First-principles data

formula & space group & case & theory & remark & result \\
\hline
bixbyite In2O3 & Ia-3, no. 206 & carbon incorporated on the oxygen sublattice, charge +4, atom: O with 1 C at 1.29 Å and 2 In at 2.23 to 2.34 Å, 1.3 Å from the defect & HSE06 ΔSCF on r²SCAN geometries & such values missed their lab check; metastable, as the same atoms form a lower defect & O 1s binding energy shift with respect to the pristine bulk 4.45 eV \\
Cu2O(100) surface bearing 5.6 bridging OH groups per nm², representing the native oxide of copper & - & reaction O-[C4H12NSi]* + Ru(EtCp)2 → O-Ru(EtCp)* + [C4H12NSi]EtCp (Ru(EtCp)2 = bis(ethylcyclopentadienyl)ruthenium) at a full inhibitor layer of bis(dimethylamino)dimethylsilane (bound by SiMe2(NMe2)2 + H* → SiC4H12N* + C2H7N; 1.4 per nm²), 1.43 nm² cell, gas at 10 Pa & transition-state theory on rev-vdW-DF2//r²SCAN+rVV10 & not checked against measurements; from a constrained structure, not a true saddle; the final products' energy is unknown; with estimated vibrations & log10 of the site-normalized net reaction rate in s⁻¹ at 150 °C, with competing channels neglected -45.5; log10 of the site-normalized net reaction rate in s⁻¹ at 250 °C, with competing channels neglected -37.1; log10 of the site-normalized net reaction rate in s⁻¹ at 350 °C, with competing channels neglected -31.4 \\
fluorinated monoclinic HfO2(-111), with 18.3 F per nm² & - & reaction HfCl* + F* + SiCl4(g) → HfCl2* + SiFCl3(g) at a top Hf atom (originally bonded to already come out onto the surface, 6.3 Å from its site, and has 6 F), in a rebuilt form of the surface, 1.31 nm² cell & ωB97M-V//r²SCAN+rVV10 & not checked against measurements; the surface has many rebuilt forms, and lower ones may exist; the surface is metastable, as it has a lower form & ligand uptake energy (negative = exothermic) -0.29 eV \\
clean Mo(110) surface & - & N atom (bonded to 2 C and Sn, and to Mo of the surface; one of 2 alike) of intact adsorbed Sn(NMe2)4, coverage 0.89 per nm² & r²SCAN on r²SCAN+rVV10 geometries & at best metastable, as a reacted form is lower & net Bader charge of the nitrogen atom in the ground state -1.28 e; atoms-in-molecules (AIM) charge on N with the core vacancy present and its charge counted -1.22 e; ΔN_Bader of the adsorbate (core-hole state minus ground state, overestimates charge transfer) 0.66 \\
amorphous Ga-Zn oxide (Ga:Zn = 5:1) & - & Ga atom (neighbours O at 1.86, 1.91 and 1.91 Å; H at 1.95 Å; nearest metal Ga at 2.96 Å; 1.69 Å from the defect) with the most spin in its sphere at an O vacancy holding one H (charge 0; as H on metal; the missing O was bonded to 3 Ga; nearest metals Ga at 1.7 Å, Ga at 2.2 Å, Ga at 2.3 Å, Zn at 3.2 Å and Ga at 3.5 Å) & LAK on r²SCAN geometries & a learned potential made the glass; this form is never the stable one in HSE06 & s-orbital spin population in the atom's PAW sphere 0.140 electrons; atomic p spin population (PAW sphere) 0.095 electrons; l = 2 spin population in the atom's PAW augmentation sphere 0.002 electrons \\
gas-phase dissociative electron attachment e⁻ + GaMe → Ga⁻ + CH3 & - & - & ωB97M-V//ωB97X-D3(BJ) & not checked against measurements; an atom's spin-orbit lowering may be too small & thermochemical threshold at 0 K 2.49 eV \\
CH2NH* → CHNH* + H* step on the Ni-terminated δ-Ni2Si(100) slab (axes b < a < c) & - & - & RPBE//rev-vdW-DF2 & not checked against measurements & reaction energy at infinite separation of the adsorbed species 0.04 eV \\
InGaZnO4 with an amorphous structure & - & Ga atom (bonded to 4 O; 3.42 Å from the defect) at an O vacancy (charge +2; the missing O was bonded to 3 In and 1 Ga; nearest metals In at 2.2 Å, Ga at 2.4 Å, In at 2.4 Å, In at 2.6 Å and Ga at 3.4 Å) & r2SCAN meta-GGA & not checked against measurements; a learned potential made the glass; without the cell's charged background, about 0.2 eV higher per unit of positive charge; with the core hole its sign may differ & Ga 1s XPS binding energy shift (initial-state approximation) referenced to the mean of all Ga sites in the defect-free film -0.18 eV; defect-induced initial-state shift in the Ga 1s binding energy of the same atom -0.27 eV \\
first transition state for Si-N bond cleavage in the silicon nitride cluster model Si(NH2)2(OH)-N(SiH3)2 by H3PO4 in water & - & 3 further explicit waters, etchant at 1 mol/L, associative path; at this point: Si-O forms & ωB97M-V/SMD//B3LYP-D4 & - & Si-N Wiberg bond order (bond to the leaving group) 0.75; IAO net charge q(Si) of the central atom 1.79 e; charge of the departing N atom in the intrinsic atomic orbital basis -1.34 e; Wiberg bond index (WBI) for the incipient Si–O bond 0.12 \\
OH adsorbed on hydroxylated α-Al2O3(0001), with 15.3 bridging OH per nm² & - & coverage 0.73 per nm², intact & r²SCAN+rVV10 & not checked against measurements; at best metastable, as a reacted form is lower in r2SCAN+rVV10 & adsorption energy E_ads (negative = exothermic) -0.61 eV \\
alpha-GaN & - & germanium incorporated on the nitrogen sublattice, net spin 0 μB at charge +5 and 1 μB at charge +4, in a metastable form at charge +5 & DD-r²SCAN & it has rearranged away from the named sites; the same atoms are lower as another defect; one charge is never the lowest (negative U); an unsure charge correction; such values missed their lab check & structural relaxation energy of the q = +5 state from the atomic positions of the q = +4 state 0.64 eV; SHR in charge state +5, from the geometry of charge state +4 20; ħΩ (charge +5, +5/+4 configuration coordinate) 27 meV; structural relaxation energy of the q = +4 state from the atomic positions of the q = +5 state 0.70 eV; SHR in charge state +4, from the geometry of charge state +5 21; ħΩ (charge +4, +5/+4 configuration coordinate) 29 meV \\
anatase TiO2 & I4_1/amd, no. 141 & rhodium incorporated on the titanium sublattice & HSE06 hybrid DFT & - & PL FWHM (300 K, hole capture, initial charge -1) 0.63 eV \\
freestanding (001)-oriented antipolar Pbca HfO2 thin film with a thickness of 2 cation layers & - & indexed on a 10.0 × 5.2 × 5.0 Å cell, bare & one-shot HSE06 on r²SCAN+rVV10 orbitals and geometries & not checked against measurements; the film left that phase as it relaxed, and what it became depends on the search; the k-mesh can miss a band edge & VBM depth below the mean vacuum level of the two faces 8.38 eV; electron affinity E_vac − EC (avg. of both sides) 2.34 eV; calculated energy gap (counting any surface states) 6.04 eV \\
wurtzite AlN & P63mc & Se on N's site, charge -1, no free-carrier scattering, 1e20 defects/cm³, averaged over directions & r²SCAN + T-matrix and Boltzmann transport & this method missed its lab check on dopants that give free carriers; the defect's scattering is probably a little low & phonon thermal conductivity kph at 300 K for a Casimir length of 20 nm 24.2 W/m·K; phonon thermal conductivity kph at 300 K for a Casimir length of 100 nm 43.7 W/m·K; phonon thermal conductivity kph at 300 K for a Casimir length of 1000 nm 67.6 W/m·K \\
(11-20) 180° domain wall in R3c Li0.841Na0.159NbO3 & - & the Y wall, one random arrangement of 220 sites & r²SCAN on r²SCAN+rVV10 geometries & not checked against measurements & domain wall energy per unit area 167 mJ/m²; mean domain-wall motion barrier (rigid planar wall, one step) 31 mJ/m² \\
isolated neutral Cl–Au atom pair & - & lowest electronic state found, head-on collision, by centre-of-mass energy & scalar-relativistic CCSD(T) & not checked against measurements & minimum interatomic separation R_min in a collision at 1 eV 1.744 Å; minimum interatomic separation R_min in a collision at 3 eV 1.674 Å; minimum interatomic separation R_min in a collision at 10 eV 1.526 Å; minimum interatomic separation R_min in a collision at 30 eV 1.326 Å; minimum interatomic separation R_min in a collision at 100 eV 1.070 Å; minimum interatomic separation R_min in a collision at 300 eV 0.843 Å \\